| Crystal | Theory | Remark | Segregation energy from its most stable site in bulk Ru (negative if bound) [eV] |
|---|---|---|---|
| W diffusion along the (101̄1)[12̄10] symmetric tilt grain boundary in hcp Ru | RPBE | the same calculation in r2SCAN missed its lab check | -0.19 |